First-principles data

1. CN₄Si₂ [No. 41], C-site Sb (Sb_{C}): hybrid DFT (HSE06) d_NN(Sb–N) at q = +1 1.93 Å, off-center displacement of Sb (charge state +1) 1.48 Å, d_NN(Sb–N) at q = 0 1.94 Å, off-center displacement of Sb (charge state 0) 1.08 Å, d_NN(Sb–N) at q = -1 1.90 Å, off-center displacement of Sb (charge state -1) 0.95 Å